DFT results

loss of one F atom from adsorbed SiClF₂ to the Ni/Si-terminated NiSi(111) surface, leaving SiClF* and F*
functional: rev-vdW-DF2
d(F–Si) at the transition state for the bond being cleaved: 2.15 angstrom
rigid-slab imaginary frequency at the first-order saddle point, given as a positive number: 117 1/cm
net charge on the adsorbate at the saddle point (Bader partitioning): -0.56 e
ΔE_ZPE‡ for the forward reaction: -0.04 eV

decomposition of surface-bound SiH₂F₂ to surface-bound SiH₂F and fluorine adatom on Mo(321)
functional: rev-vdW-DF2
remark: it probably has a faster way to split; further bonds break past the saddle
d(F–Si) at the transition state for the bond being cleaved: 2.30 angstrom
rigid-slab imaginary frequency at the first-order saddle point, given as a positive number: 207 1/cm
net charge on the adsorbate at the saddle point (Bader partitioning): -1.02 e
ΔE_ZPE‡ for the forward reaction: -0.01 eV

SiCl₂F* → SiCl₂* + F* on the Si-terminated C54-TiSi₂(111) surface
functional: rev-vdW-DF2
d(F–Si) at the transition state for the bond being cleaved: 2.16 angstrom
rigid-slab imaginary frequency at the first-order saddle point, given as a positive number: 131 1/cm
net charge on the adsorbate at the saddle point (Bader partitioning): -0.89 e
ΔE_ZPE‡ for the forward reaction: -0.03 eV